nickel monoboride (NiB) (#194) by PET-OMat-S (machine-learned potential) (remark: without LO-TO splitting) → highest zone-center phonon 1107 cm⁻¹
Mg5Ti3 (I4/mmm) by PET-OMAD-S (machine-learned potential) (remark: without LO-TO splitting) → highest zone-center phonon 297 cm⁻¹
ordered Cd₀.₂Hg₀.₄Zn₀.₄Te (#160) by PET-OMat-S (machine-learned potential) (remark: without LO-TO splitting) → highest zone-center phonon 175 cm⁻¹
GaScO₃ (#161) by PBEsol (remark: without LO-TO splitting) → highest zone-center phonon 644 cm⁻¹
ScAl2N3 (I-4m2), at 10 GPa by r2SCAN (remark: without LO-TO splitting) → highest zone-center phonon 805 cm⁻¹
black orthorhombic caesium lead triiodide, -2.4% uniaxial strain along [100] by HSE06 (remark: without LO-TO splitting) → highest zone-center phonon 115 cm⁻¹
Ti₂Si₅C₇ (#160) by B3LYP (remark: without LO-TO splitting) → highest zone-center phonon 904 cm⁻¹
VWS₂Te₂ (#156) by r2SCAN+rVV10 (remark: without LO-TO splitting) → highest zone-center phonon 392 cm⁻¹